At the r2SCAN level, the L12 Al3Sc(111) / 4 atomic planes of hcp Ru(0001) / L12 Al3Sc(111) junction (listed from the bottom up, matched at 3:13:3 surface cells, strained by up to 1.8%, each crystal's close-packed rows turned from the last one's by 16° then 16°, the two leads aligned) (remark: an idealized interface) shows an area-normalized net Bader charge of the bottom Al3Sc slab of 9.9 e/nm², a net Bader charge per unit area of the Ru of -19.8 e/nm² and a net charge per unit area of the upper Al3Sc from Bader analysis of 9.9 e/nm².
At the PBEsol ΔSCF on r²SCAN+rVV10 geometries level, a C atom (bonded to 3 H and C; one of 4 alike) of intact adsorbed Si(OEt)4 on clean NiAl(110) surface (coverage 1.08 per nm²) (remark: not checked against measurements; partly dissociated, with a bond stretched by over 18%; the hole is probably overscreened in this small cell) shows a core-level C 1s binding-energy shift (relative to C bonded to 3 H and C in gaseous Si(OEt)4, after adding the adsorbate-free surface's work function) of -0.62 eV.
According to r²SCAN on HSE06 geometries, C(i) in elemental silicon (charge -1, spin 1/2, about Cs symmetry, nucleus: Si with 1 C at 1.76 Å and 2 Si at 2.28 Å, with the most spin) (remark: the isotropic part lacks core polarization) has an isotropic hyperfine interaction with the ²⁹Si nucleus of -151 MHz and a ²⁹Si anisotropic HFCC A_aniso (A∥ = A_iso + 2A_aniso) of -41.6 MHz.
At the r²SCAN+rVV10 level, the reaction Mo(C6H6)2 → Mo(C6H6)* + C6H6 on Cu2O(100) with 5.6 bridging OH per 100 Å² (model for the native oxide on copper) (1.43 nm² cell) (remark: this method missed its lab check on barriers; a higher saddle may lie on the way; a lower path may exist; an unconfirmed saddle; its electronic state is in doubt) shows a reaction barrier from the adsorbed state of 1.70 eV.
According to r²SCAN-D4//ωB97X-D3(BJ), the gas-phase dissociation ZnH(hmds) → Zn(hmds) + H (hmds: bis(trimethylsilyl)amido) (remark: not checked against measurements) has a bond dissociation energy at 0 K of 3.43 eV.
At the RPBE//rev-vdW-DF2 level, the SiH3Cl adsorbate on the Si termination of HfSi(210) (axis convention b < c < a) (remark: the same calculation in rev-vdW-DF2 missed its lab check on binding energies) shows a harmonic Gibbs free energy of adsorption at 10 Pa and 200 °C of 0.56 eV, a harmonic Gibbs free energy of adsorption at 10 Pa and 300 °C of 0.82 eV and a harmonic Gibbs free energy of adsorption at 10 Pa and 400 °C of 1.08 eV.
At the rev-vdW-DF2 level, CH3CH2C adsorbed on the Al-terminated RuAl(100) surface shows a net atoms-in-molecules (AIM) charge of the adsorbate of -1.74 e, a work function shift on adsorption at 1 adsorbate per 1.07 nm² of 0.16 eV and an ω_max of the adsorbate (harmonic) of 3007 cm⁻¹.
According to r²SCAN+rVV10, a surface Si atom (bonded to 4 Ni and Si, and to Mo of the adsorbate; level with the adsorbate-free surface's top heavy atom) beside intact adsorbed MoCl5 on bare NiSi(010), in the setting Pnma, whose b is the shortest axis (coverage 0.89 per nm²) (remark: the thin slab distorts; the surface is metastable, as it has a lower form; partly dissociated, with a bond stretched by over 18%; at best metastable, as a reacted form is lower) has a shortest Si-Ni bond distance of 2.25 Å, a maximum bond distance r_max(Si–Ni) of 2.47 Å, a bond distance R(Si–Si) of 2.52 Å and a distance from surface Si to the bonded Mo atom of the adsorbate of 2.54 Å.